Formula; System; Method; Remark; Shortest O–Si bond [Å]; O-Si bond length (max) [Å]; Distance from surface O to the bonded Si atom of the adsorbate [Å]
dried amorphous SiO2, with strained, exposed Si and 1.4 free OH per nm²; "surface O atom (bonded to 2 Si, and to Si of the adsorbate; 0.7 Å below the adsorbate-free surface's top heavy atom) beside intact adsorbed Si(nPr)(OMe)3, coverage 0.69 per nm²"; r2SCAN+rVV10; "one small patch, and a learned potential made the glass; the surface is metastable, as it has a lower form"; 1.70; 1.97; 1.70